DFT results

Mg2CoNi3 [P63/mmc]
functional: PBE
density: 5.94 g/cm³
energy relative to competing phases: 10 meV/atom
cohesion energy: 3.88 eV atom⁻¹
density of states at the Fermi level: 0.72 per eV per atom

MoOsIr [P21/m]
functional: r2SCAN
density: 18.28 g/cm³
energy relative to competing phases: -14 meV/atom
cohesion energy: 7.20 eV atom⁻¹
density of states at the Fermi level: 0.62 per eV per atom

VCdF4 [P21/c, no. 14]
functional: r²SCAN+U
density: 4.83 g/cm³
energy relative to competing phases: 32 meV/atom

InBiCs2Cl6 [Fm-3m, no. 225]
functional: r²SCAN+rVV10
density: 3.80 g/cm³
energy relative to competing phases: 107 meV/atom
cohesion energy: 3.13 eV atom⁻¹

PtCaO3 [R-3, no. 148]
functional: vdW-DF3-opt2
density: 7.37 g/cm³
energy relative to competing phases: 81 meV/atom

CuCo2C3N3 [Cmc21, no. 36]
functional: r2SCAN
density: 4.20 g/cm³
energy relative to competing phases: 442 meV/atom
cohesion energy: 5.18 eV atom⁻¹
density of states at the Fermi level: 0.04 per eV per atom

Zr3Nb6Ga [P4mm]
functional: PBE
density: 7.74 g/cm³
energy relative to competing phases: 56 meV/atom
cohesion energy: 6.40 eV atom⁻¹
density of states at the Fermi level: 1.50 per eV per atom

Os3W5B2C5 [R3m, no. 160]
functional: r2SCAN
density: 16.29 g/cm³
energy relative to competing phases: 81 meV/atom
cohesion energy: 7.75 eV atom⁻¹
density of states at the Fermi level: 0.25 per eV per atom

LaBa4Li12 [P-6m2, no. 187]
functional: r2SCAN
density: 2.32 g/cm³
energy relative to competing phases: 74 meV/atom
cohesion energy: 1.75 eV atom⁻¹
density of states at the Fermi level: 0.77 per eV per atom

Mo2CF2 [R-3m, no. 166]
functional: r²SCAN+rVV10
density: 6.97 g/cm³
energy relative to competing phases: 351 meV/atom
cohesion energy: 5.41 eV atom⁻¹
density of states at the Fermi level: 0.40 per eV per atom

LiMn3O4 [P-4m2]
functional: r2SCAN
density: 5.04 g/cm³
energy relative to competing phases: 33 meV/atom
cohesion energy: 4.84 eV atom⁻¹
density of states at the Fermi level: 0.19 per eV per atom

Rh4Eu3La4Te5 [R-3m, no. 166]
functional: PBE
density: 7.15 g/cm³
energy relative to competing phases: 14 meV/atom
cohesion energy: 4.88 eV atom⁻¹
density of states at the Fermi level: 0.30 per eV per atom

CrB3O6 [Ibam, no. 72]
functional: PBE
density: 3.60 g/cm³
cohesion energy: 6.42 eV atom⁻¹

Na4NpO5 [I4/m]
functional: r2SCAN
density: 5.28 g/cm³
energy relative to competing phases: -59 meV/atom
cohesion energy: 4.72 eV atom⁻¹

Be11Ni6Sc2 [R-3m, no. 166], spin-paired calculation
functional: r2SCAN
density: 4.72 g/cm³
cohesion energy: 4.42 eV atom⁻¹
density of states at the Fermi level: 0.484 per eV per atom

BiSrSb [P21/m, no. 11]
functional: r2SCAN
density: 6.85 g/cm³
energy relative to competing phases: 36 meV/atom
cohesion energy: 2.95 eV atom⁻¹
density of states at the Fermi level: 0.13 per eV per atom

Mn5O8 [R-3m, no. 166]
functional: r²SCAN+U
density: 3.71 g/cm³
energy relative to competing phases: 201 meV/atom
density of states at the Fermi level: 0.24 per eV per atom
measured: Mn5O8 (monoclinic, C2/m): density 4.85 g/cm³ (293 K)

Rh2Ru2BaB4 [P-4, no. 81]
functional: PBE
density: 8.20 g/cm³
cohesion energy: 6.11 eV atom⁻¹
density of states at the Fermi level: 0.22 per eV per atom

In2Tl13Nb2S3 [P-6m2, no. 187]
functional: r2SCAN
density: 9.97 g/cm³
cohesion energy: 2.99 eV atom⁻¹
density of states at the Fermi level: 0.461 per eV per atom

LiRbI2 [I-42d, no. 122]
functional: r²SCAN+rVV10
density: 3.75 g/cm³
energy relative to competing phases: 40 meV/atom
cohesion energy: 2.85 eV atom⁻¹

Sr2FeMoO6 [P4/mmm]
functional: r2SCAN
density: 5.70 g/cm³
cohesion energy: 5.65 eV atom⁻¹
density of states at the Fermi level: 0.246 per eV per atom
measured: Sr2FeMoO6 (double perovskite, P4/mmm): density 5714 kg/m³

IrCaNa [F-43m, no. 216]
functional: r2SCAN
density: 5.68 g/cm³
cohesion energy: 3.15 eV atom⁻¹
density of states at the Fermi level: 0.065 per eV per atom

PbPdGd [P-62m, no. 189]
functional: r2SCAN
density: 11.29 g/cm³
energy relative to competing phases: -64 meV/atom
cohesion energy: 4.42 eV atom⁻¹
density of states at the Fermi level: 0.40 per eV per atom

MnMo2Si2 [P4/mbm, no. 127]
functional: r2SCAN
density: 7.17 g/cm³
cohesion energy: 5.14 eV atom⁻¹
density of states at the Fermi level: 0.236 per eV per atom